Computed values

crystal & symmetry & case & functional & remark & result \\
\hline
Al$_{2}$InP$_{2}$Sb & P3m1 & (11$\bar{2}$0) surface, slab thickness = 8.1 Å & SevenNet-0 (machine-learned potential) & - & surface energy σ 0.44 J m⁻² \\
O$_{4}$Rb$_{2}$Te & I4/mmm & neutral argon at an interstitial site (Ar$_{i}$), supercell of 35 atoms & hybrid DFT (HSE06) & - & calculated largest gap near E$_{F}$ 2.922 eV; calculated E$_{LUMO}$ − E$_{HOMO}$ 2.922 eV \\
ordered Sr$_{0.5}$Ca$_{0.5}$S$_{0.5}$Se$_{0.5}$ & R3m & neutral vacant selenium site (Va$_{Se}$), supercell of 28 atoms & B3PW91 & - & calculated largest gap near E$_{F}$ 2.252 eV; calculated E$_{LUMO}$ − E$_{HOMO}$ 1.154 eV \\
SrPt3P & C2/m & - & DFT (r2SCAN) & - & lattice parameter along the a axis 8.256 Å; unit-cell parameter b 8.253 Å; c-axis length 5.413 Å \\
GaMg$_{14}$Mn & P$\bar{6}$m2 & - & DFT (r2SCAN) & - & mean density of states in a window of roughly ±0.4 eV centred on E$_{F}$ 0.386 states/eV per atom; spin polarisation near the Fermi level -17.93 %; maximum site-projected spin moment 4.375 μB \\
Mo$_{4}$V$_{5}$ & I4/mmm & (110) surface, slab thickness = 12.9 Å & DFT (PBEsol) & - & calculated band gap E$_{g}$ 0.00 eV \\
CN$_{2}$Nb$_{2}$Ti & I4/mmm & (110) surface, slab thickness = 8.7 Å & rev-vdW-DF2 & - & work function 3.50 eV \\
Sn4Ge4Se5Te3 & Pm & - & DFT-LDA & doubtful: it includes the strain energy of another functional's geometry & E$_{f}$ -0.25 eV per atom \\